DFT results

With PBE, we obtain for IrRu$_{2}$Nb (P4/mmm) an electronic density of states near the Fermi level (within about 0.2 eV) of 0.913 states/eV per atom and an average Fermi velocity of 4.830 10⁵ m/s.

With LDA, we obtain for hcp Sc an electronic density of states near the Fermi level (within about 0.2 eV) of 1.928 states/eV per atom, an average Fermi velocity of 2.455 10⁵ m/s, an unscreened plasma energy averaged over polarisation directions of 3.973 eV, an ab-plane unscreened plasma frequency of 3.251 eV, a free-carrier plasma energy in the c direction of 5.120 eV and a directionally averaged resistivity–mean free path product of 8.615 10⁻¹⁶ Ω m².